First-principles data

* Al2 Fe2 Os1 Si3 in P-1: HSE06 computed VBM–CBM gap 1.1 eV
* Bi1 Mg1 Na3 Se1 in Cc: r2SCAN+rVV10 crystal density 3.81 g/cm³, signed distance to the hull of all other phases (positive above) 82 meV/atom, energy of cohesion 2.55 eV atom⁻¹